Simulation summary

transition-state theory on r2SCAN+rVV10 run on OH-terminated amorphous HfO₂ (6.7 OH nm⁻²), reaction O-H* + MoO2Cl2 → O-MoO2Cl* + HCl at a full inhibitor layer of aniline (bound by aniline + OH* → C6H6N* + H2O; 4.2 per nm²), 1.19 nm² cell, gas at 10 Pa (remark: not checked against measurements; an unconfirmed saddle; one patch of a glass that a learned potential made; with estimated vibrations) finished: log10 of the net rate per site in s⁻¹ at 250 °C, ignoring competing reactions = -2.1, log10 of the net rate per site in s⁻¹ at 400 °C, ignoring competing reactions = -2.1, log10 of the net rate per site in s⁻¹ at 550 °C, ignoring competing reactions = -2.0
DD-r2SCAN run on IGZO (InGaZnO₄) (P2/m), P atom occupying an O lattice site (P_O), with its cations ordered, on the O site with 2 Ga + 2 Zn neighbours at a mean 2.03 Å, net spin 1 μB at charge 0 and 0 μB at charge -1, in a metastable form at charge -1 (remark: one charge is never the lowest (negative U)) finished: mass-weighted structural difference ΔQ = (Σ mi ΔR_i²)^½ between charge states 0 and -1 = 5.17 amu^½ Å, largest shift in atomic position between the relaxed 0 and -1 charge states = 0.40 Å
r2SCAN+rVV10//rev-vdW-DF2 run on HCO on Mo(110) in the presence of preadsorbed Cp (2.3 × 10¹⁴ cm⁻²), 1.75 nm² cell (remark: the same calculation in rev-vdW-DF2 missed its lab check on clean surfaces; the clean surface's cell may differ in width) finished: weakening of adsorption relative to the clean surface (positive if weaker) = 0.05 eV
DFT-HSE06 run on β-Ga2O3 (C2/m), C on O's site next to C on O's site, charge -1, spin 1/2, on the O site with 3 Ga at a mean 1.87 Å and the O site with 3 Ga at a mean 1.87 Å, about C2h symmetry, nucleus: Ga with 5 O at 1.96 to 2.25 Å and 1 C at 1.99 Å, 1.99 Å from the atom with the most spin, mean of 2 alike (remark: the isotropic part lacks core polarization) finished: gallium-69 hyperfine parameter along the principal axis of weakest coupling = -84.5 MHz, ⁶⁹Ga principal hyperfine coupling constant (second largest in magnitude) = -89.1 MHz, ⁶⁹Ga A-tensor eigenvalue of largest magnitude = -89.5 MHz
DFT-r2SCAN run on SiC (P63mc), cleavage on the (01-12) plane, 4H polytype, a cut that shares one atomic plane's atoms between the two sides, with C outermost on both sides (remark: not checked against measurements; may depend on the slab's thickness; this cut was chosen for its relaxed work, and a flat one may break fewer bonds) finished: rigid W_sep (both faces together, unrelaxed) = 9.26 J/m^2, ideal work of separation per severed bond (no relaxation) = 3.38 eV
ωB97X-D3(BJ) run on gaseous TiCl3(acac)⁻, doublet, anion of: (acetylacetonato)trichlorotitanium finished: maximum Hirshfeld Nα − Nβ on one Cl atom = 0.04, Hirshfeld spin population on the acetylacetonato ligand = 0.04
CCSD(T)//PBE0-D3(BJ) run on gas-phase reaction Si(NMe2)4 → SiH(NMe2)3 + MeN=CH2 (remark: not checked against measurements) finished: enthalpy of activation at 298 K (one step) = 334.8 kJ/mol
scalar-relativistic PBE0 run on isolated neutral H–Ir atom pair, lowest electronic state found, relative to the separate atoms (remark: not checked against measurements; lacks spin-orbit coupling, which matters here) finished: interatomic potential at 1 Å = 4.936 eV, interatomic potential at 1.1 Å = 1.135 eV, interatomic potential at 1.2 Å = -1.122 eV, interatomic potential at 1.3 Å = -2.400 eV
PW6B95-D3(BJ)//ωB97X-D3(BJ) run on gaseous Ru(SiH3)Cp finished: singlet–triplet gap (ET − ES) = 51.9 kJ/mol
a collision-limit estimate on ωB97M-V//PBE0-D3(BJ) run on gas-phase reaction InCl2Br → InClBr + Cl (remark: not checked against measurements) finished: log10 of an upper bound on the high-pressure rate constant in s⁻¹ at 200 °C = -22.6, log10 of an upper bound on the high-pressure rate constant in s⁻¹ at 300 °C = -15.7, log10 of an upper bound on the high-pressure rate constant in s⁻¹ at 400 °C = -10.8
PBE0-D3(BJ)//ωB97X-D3(BJ) run on reaction WCl₂(OH)(g) + e⁻ → WCl₂(g) + OH⁻(g) (remark: not checked against measurements; a ground state's spin is unsure) finished: thermodynamic energy threshold E_thr at 0 K = 3.18 eV
LAK on r2SCAN geometries run on amorphous oxide of In and Ga in the atomic ratio 3:1, In atom (bonded to 5 O; 3.54 Å from the defect) at an O vacancy (charge +2; the missing O was bonded to 4 In; nearest metals In at 2.3 Å, In at 2.3 Å, In at 2.5 Å, In at 3.0 Å and In at 3.2 Å) (remark: such values missed their lab check, which had only other elements; a learned potential made the glass; includes a lasting rearrangement of the glass) finished: ¹¹⁵In NMR quadrupolar coupling parameter C_Q = 164 MHz